{"compound": "monoclinic ZrO2", "space_group": "P21/c", "system": "H on O's site, threefold O site, charge +1", "method": "HSE06", "distance from H to Zr (the 2nd nearest Zr) [Å]": 2.18, "stretching force constant between H and Zr (the 2nd nearest Zr) [eV/Å²]": 0.2, "distance from H to Zr (the 3rd nearest Zr) [Å]": 2.20, "stretching force constant between H and Zr (the 3rd nearest Zr) [eV/Å²]": 0.3}